We ran DFT-r2SCAN on an ordered alloy with C on 1 of 8 Ga sites in GaAs (F-43m) (neutral Ga7CAs8 cell of symmetry F-43m, in tension along [111], other stresses relaxed) (remark: the structure may change to another form before the highest stress; run without spin, though a magnetic state lies lower at the highest stress) and found that its interatomic distance of the most elongated C-As neighbor pair at 11.6% strain in tension is 3.494 Å, its interatomic distance of the most elongated C-As neighbor pair at 11.9% strain in tension is 3.505 Å, its interatomic distance of the most elongated C-As neighbor pair at 12.5% strain in tension is 3.572 Å, its interatomic distance of the most elongated C-As neighbor pair at 15% strain in tension is 3.744 Å, its interatomic distance of the most elongated C-As neighbor pair at 17.5% strain in tension is 3.904 Å and its interatomic distance of the most elongated C-As neighbor pair at 20% strain in tension is 4.018 Å.